{"formula": "loss of one H atom from adsorbed CH3CH2OH to the Ru(0001) surface, leaving CH2CH2OH* and H*, at an oxygen precoverage of 9.8 atoms per nm²", "case": "in-plane cell area 1.02 nm²", "xc": "harmonic transition-state theory on r2SCAN+rVV10//rev-vdW-DF2", "remark": "the same calculation in rev-vdW-DF2 missed its lab check on clean surfaces' barriers; any barrier to entering the layer is left out", "log10 of the reaction probability per collision from the gas (300 °C, if the layer doesn't block it)": -0.7}
{"formula": "elementary step CH3CH(CH3)OH* → CH3C(CH3)OH* + H* on Mo(110) precovered with 2.3 cyclopentadienyl groups per nm²", "case": "in-plane cell area 1.75 nm²", "xc": "harmonic transition-state theory on optB88-vdW//rev-vdW-DF2", "remark": "the same calculation in rev-vdW-DF2 missed its lab check on clean surfaces' barriers; any barrier to entering the layer is left out; may be too fast, as any rise to the separated fragments isn't counted", "log10 of the reaction probability per collision from the gas (300 °C, if the layer doesn't block it)": -4.7}
{"formula": "the reaction Ir(C2H4)2(Cp)* → Ir(cyclo[CCHCHCHCH])(C2H4)2* + H* on Ir(211) precovered with 1.6 (Cp) per nm²", "case": "1.82 nm² cell", "xc": "harmonic transition-state theory on RPBE//rev-vdW-DF2", "remark": "may be too fast, as any rise to the separated fragments isn't counted", "log10 of the reaction probability per collision from the gas (300 °C, if the layer doesn't block it)": -16.7}